Simulation summary

MgSnS₂ (#186); rVV10; softest optical mode frequency at q = 0 (negative if unstable) 23.85 cm⁻¹
Be₂RuH₆ (#225); PET-OMAD-S (machine-learned potential); incompressibility 111 GPa